{"formula": "tetragonal Pt2Si", "xc": "PET-OMat-S (machine-learned potential)", "remark": "without LO-TO splitting", "highest-frequency Γ mode without LO–TO splitting [1/cm]": 324}